First-principles data

* nickel disilicide (Fm$\bar{3}$m), C1 fluorite lattice, fully relaxed shear along [110] on the (001) plane: r2SCAN change in volume when sheared to 21% strain 2.2 %, change in volume when sheared to 24.5% strain 2.9 %, change in volume when sheared to 28% strain 3.7 %
* silicon carbide (F$\bar{4}$3m), fully relaxed (110)[1$\bar{1}$0] shear deformation: r2SCAN change in volume when sheared to 1.4% strain 0.0 %, change in volume when sheared to 3.5% strain 0.0 %, change in volume when sheared to 7% strain -0.1 %, change in volume when sheared to 10.5% strain -0.3 %, change in volume when sheared to 14% strain -0.5 %, change in volume when sheared to 17.5% strain -0.8 %
* lithium fluoride (Fm$\bar{3}$m), fully relaxed (001)[110] shear deformation: r2SCAN change in volume when sheared to 21% strain 1.4 %, change in volume when sheared to 23.3% strain 2.2 %, change in volume when sheared to 24.5% strain 2.6 %, change in volume when sheared to 26.2% strain 3.3 %, change in volume when sheared to 28% strain 4.2 %
* TaAl3 (I4/mmm), D022 structure, under a constant hydrostatic pressure of 4 GPa, in shear on (001) along [010], other stresses relaxed, stress and strain counted from the hydrostatic state: r2SCAN (remark: past the first instability in r2SCAN) change in volume when sheared to 24.5% strain 4.5 %, change in volume when sheared to 28% strain 5.6 %, change in volume when sheared to 30% strain 6.2 %, change in volume when sheared to 31.5% strain 6.7 %, change in volume when sheared to 32.4% strain 6.8 %, change in volume when sheared to 33.2% strain 6.9 %
* indium phosphide (F$\bar{4}$3m), ordered alloy formed by replacing 1 out of every 8 In atoms with Ga, neutral In$_{7}$GaP$_{8}$ supercell, space group F$\bar{4}$3m, uniaxial tension along [111], all other stress components relaxed: r2SCAN volume change at 13.8% tensile strain 9.5 %, volume change at 15% tensile strain 10.7 %, volume change at 17.5% tensile strain 12.9 %
* aluminum nitride (P6$_{3}$mc), ordered alloy formed by replacing 1 out of every 2 Al atoms with B, AlBN$_{2}$ on the wurtzite lattice, uncharged Cm cell, B filling entire (0001) planes, pure shear on (10$\bar{1}$0) toward [$\bar{1}$2$\bar{1}$0], all other stresses held at zero: r2SCAN (remark: the cell distorts with no load, and only one orientation of that was followed; B has broken a bond, so the cell is no longer wurtzite) change in volume when sheared to 1.4% strain 0.2 %, change in volume when sheared to 3.5% strain 0.3 %, change in volume when sheared to 7% strain 0.5 %, change in volume when sheared to 10.5% strain 0.4 %, change in volume when sheared to 12.2% strain 0.3 %, change in volume when sheared to 14% strain 0.1 %
* WC (P-6m2), WC-type structure, in shear on (11-22) along [-1-123], other stresses relaxed: r2SCAN change in volume when sheared to 1.4% strain -0.1 %, change in volume when sheared to 3.5% strain -0.2 %, change in volume when sheared to 7% strain -0.3 %, change in volume when sheared to 10.5% strain -0.2 %, change in volume when sheared to 14% strain 0.0 %, change in volume when sheared to 17.5% strain 0.3 %
* InAs (F-43m), in tension along [221], other stresses relaxed: r2SCAN volume change at 15% tensile strain 6.8 %, volume change at 17.5% tensile strain 7.6 %, volume change at 20% tensile strain 8.2 %, volume change at 22.5% tensile strain 8.7 %, volume change at 25% tensile strain 11.5 %
* calcium oxide (Fm$\bar{3}$m), fully relaxed (001)[110] shear deformation: r2SCAN change in volume when sheared to 1.4% strain 0.0 %, change in volume when sheared to 3.5% strain 0.0 %, change in volume when sheared to 7% strain -0.1 %, change in volume when sheared to 10.5% strain -0.3 %, change in volume when sheared to 14% strain -0.5 %, change in volume when sheared to 17.5% strain -0.7 %
* equiatomic iron-cobalt (Pm$\bar{3}$m), tensile loading in the [100] direction, uniaxial stress state: PBEsol volume change at 1% tensile strain 0.2 %, volume change at 2.5% tensile strain 0.6 %, volume change at 5% tensile strain 1.1 %, volume change at 7.5% tensile strain 1.4 %, volume change at 10% tensile strain 1.5 %, volume change at 11.2% tensile strain 1.5 %
* beryllium telluride (F$\bar{4}$3m), fully relaxed (111)[1$\bar{1}$0] shear deformation: r2SCAN change in volume when sheared to 1.4% strain 0.0 %, change in volume when sheared to 3.5% strain 0.0 %, change in volume when sheared to 7% strain 0.0 %, change in volume when sheared to 10.5% strain 0.0 %, change in volume when sheared to 14% strain 0.0 %, change in volume when sheared to 17.5% strain -0.1 %
* cobalt (P6$_{3}$/mmc), stretched along [0001] with all other stress components relaxed to a constant 2 GPa hydrostatic tension, stress and strain in excess of their hydrostatic values: PBEsol (remark: past the first instability in PBEsol) volume change at 12.5% tensile strain 8.3 %, volume change at 15% tensile strain 10.1 %, volume change at 17.5% tensile strain 12.0 %, volume change at 20% tensile strain 13.8 %, volume change at 22.5% tensile strain 15.6 %, volume change at 25% tensile strain 17.5 %